Formula & Symmetry & Functional & CBM effective mass [m₀] \\
\hline
Fr₂PaCl₆ & No. 164 & r²SCAN+rVV10 & 11.00 \\
K₂Cu(SeO₃)₂ & No. 12 & DFT-r2SCAN & 9.80 \\
BaGa4O7 & C2/c & DFT-r2SCAN & 0.38 \\
C₁₂H₈O₄N₂ & No. 2 & r²SCAN+rVV10 & 1.10 \\